Calculated properties

Task: estimate the rev-vdW-DF2 result for the band of the Si-O stretch of OH bonded to Si (mixed with the bend of OH bonded to Si; motion of the slab's own bonds; the lower in wavenumber of 2 such; 3 modes per cell) at the reacting site before the step Sn-O-H* + HfCl4 → Sn-O-HfCl3* + HCl (earlier: SnCl4 binds at O-H and loses Cl as HCl, then H2O replaces the grafted group's Cl with OH, releasing HCl (three times)) on OH-terminated α-cristobalite SiO₂(101) with 4.9 single Si-OH groups per nm² (1.6 nm² cell) (remark: not checked against measurements).
Answer: infrared intensity per cell for polarization perpendicular to the surface 300 km/mol